{"formula": "CuZnSe2", "sg": "R3m", "case": "In substituting for Cu, 1 in 7", "xc": "DFT (PBE)", "substitution energy E_sub [eV]": -1.5}
{"formula": "C2MoSi", "sg": "P3m1", "case": "Sb_Si center (site 2 of 2), 1 in 8", "xc": "PET-OMat-S (machine-learned potential)", "substitution energy E_sub [eV]": 2.9}
{"formula": "Ca4AlBi", "sg": "P4mm", "case": "Sr substituting for Ca (5-fold site), 1 in 16", "xc": "LAK", "remark": "doubtful: it includes the strain energy of another functional's geometry", "substitution energy E_sub [eV]": -0.2}
{"formula": "Al3Ga3P4Sb2", "sg": "Pmm2", "case": "As_Sb center (next to 4 Ga), 1 in 4", "xc": "DFT (PBEsol)", "substitution energy E_sub [eV]": -0.5}
{"formula": "AlInO6Sc2", "sg": "R3", "case": "Mo_In center, 1 in 4", "xc": "DFT (PBE)", "substitution energy E_sub [eV]": 0.4}
{"formula": "ordered AlSb0.5As0.5", "sg": "P-4m2", "case": "S_As center, 1 in 8", "xc": "SevenNet-l3i5 (machine-learned potential)", "substitution energy E_sub [eV]": -0.1}
{"formula": "GeCSi6", "sg": "R3", "case": "Sb substituting for Ge, 1 in 4", "xc": "PET-MAD-S 1.6 (machine-learned potential)", "substitution energy E_sub [eV]": 1.0}
{"formula": "MoNbS4", "sg": "P-6m2", "case": "In_Nb center, 1 in 4", "xc": "DFT-LDA", "remark": "doubtful: it includes the strain energy of another functional's geometry", "substitution energy E_sub [eV]": 4.4}
{"formula": "TiO2", "sg": "Cmmm", "case": "Bi substituting for Ti (site 2 of 2), under +3% of biaxial strain in the (110) plane, 1 in 8", "xc": "DFT (PBE)", "remark": "doubtful: it includes the strain energy of another functional's geometry", "substitution energy E_sub [eV]": 7.3}
{"formula": "ordered AlSb0.75As0.25", "sg": "P-43m", "case": "Si_Al center, 1 in 16", "xc": "r2SCAN meta-GGA", "remark": "doubtful: it includes the strain energy of another functional's geometry", "substitution energy E_sub [eV]": 1.9}
{"formula": "ordered Sc0.5Al0.5N", "sg": "R-3m", "case": "C_N center, 1 in 14", "xc": "AM05", "remark": "doubtful: it includes the strain energy of another functional's geometry", "substitution energy E_sub [eV]": 4.5}
{"formula": "Al2CS", "sg": "R3m", "case": "N_C center, 1 in 7", "xc": "DFT (PBE)", "remark": "doubtful: it includes the strain energy of another functional's geometry", "substitution energy E_sub [eV]": -1.6}
{"formula": "cuprostibite (Cu2Sb)", "case": "Ge_Sb center, 1 in 8", "xc": "MACE-MPA-0 (machine-learned potential)", "substitution energy E_sub [eV]": 0.2}
{"formula": "rock-salt PbTe", "case": "As_Te center, 1 in 16", "xc": "r2SCAN meta-GGA", "remark": "doubtful", "substitution energy E_sub [eV]": 1.4}
{"formula": "GaAl3B2N6", "sg": "Cm", "case": "Pb substituting for Al (site 3 of 3), 1 in 9", "xc": "DFT (PBEsol)", "substitution energy E_sub [eV]": 7.5}
{"formula": "Ga4TeSe2S", "sg": "P3m1", "case": "Si substituting for Ga (site 1 of 4), 1 in 16", "xc": "PBE+D3(BJ)", "substitution energy E_sub [eV]": 1.3}
{"formula": "ordered Sn0.2Si0.8C", "sg": "P3m1", "case": "Ge_Si center (site 3 of 4), 1 in 12", "xc": "DFT (PBEsol)", "substitution energy E_sub [eV]": 1.1}
{"formula": "MoSSe", "sg": "P3m1", "case": "Sb substituting for Mo (site 1 of 4), 1 in 12", "xc": "PET-OMat-S+D3(BJ) (machine-learned potential)", "substitution energy E_sub [eV]": 4.7}
{"formula": "ordered Ge0.2Si0.8", "sg": "Cm", "case": "Sn_Ge center (site 2 of 2), 1 in 6", "xc": "PET-OMat-S (machine-learned potential)", "substitution energy E_sub [eV]": 0.6}
{"formula": "CHf2N7Ti6", "sg": "I4/mmm", "case": "Pb_Ti center (next to 1 C and 5 N), 1 in 12", "xc": "PET-OMAD-S (machine-learned potential)", "substitution energy E_sub [eV]": 8.2}
{"formula": "Ga2InP3", "sg": "P3m1", "case": "Cd_Ga center (site 1 of 2), 1 in 8", "xc": "WC", "remark": "doubtful: it includes the strain energy of another functional's geometry", "substitution energy E_sub [eV]": 1.3}
{"formula": "ordered Si0.5Sn0.5", "sg": "P3m1", "case": "Ge_Si center (next to 4 Si), 1 in 12", "xc": "DFT (PBEsol)", "substitution energy E_sub [eV]": -0.1}
{"formula": "ordered Si0.5Ge0.4Sn0.1", "sg": "Imm2", "case": "Sb_Ge center (next to 4 Ge), 1 in 20", "xc": "r2SCAN meta-GGA", "remark": "doubtful", "substitution energy E_sub [eV]": 1.0}
{"formula": "ZrTiSi2Ge2", "sg": "P2", "case": "Hf substituting for Zr (next to 6 Ge and 4 Si), 1 in 4", "xc": "PW91", "remark": "doubtful: it includes the strain energy of another functional's geometry", "substitution energy E_sub [eV]": 0.2}